Within DFT-r2SCAN, Cu1 Ga2 La1 (space group Cmmm, orthorhombic) is found to have a nearest neighbours (Cu–Ga) of 2.45 Å and a nearest neighbours (La–Cu) of 3.26 Å.
C<sub>14</sub>H<sub>13</sub>N<sub>3</sub>OS (space group P-1, triclinic) was studied in r²SCAN+rVV10, where its nearest neighbours (H–N) equals 1.02 Å, its nearest neighbours (C–H) equals 1.08 Å, its nearest neighbours (C–O) equals 1.23 Å, its nearest neighbours (C–N) equals 1.32 Å, its nearest neighbours (C–C) equals 1.38 Å and its nearest neighbours (C–S) equals 1.68 Å.